Simulation summary

| compound | symmetry | functional | result |
|---|---|---|---|
| NbV2Mo3 | P4/mmm | r2SCAN | mean atoms-in-molecules (AIM) charge on Nb 0.52 e; mean atoms-in-molecules (AIM) charge on V 0.65 e; mean atoms-in-molecules (AIM) charge on Mo -0.61 e |
| ZrNiBN | P4/nmm | r2SCAN | mean atoms-in-molecules (AIM) charge on Zr 2.05 e; mean atoms-in-molecules (AIM) charge on Ni -0.26 e; mean atoms-in-molecules (AIM) charge on B 0.30 e; mean atoms-in-molecules (AIM) charge on N -2.09 e |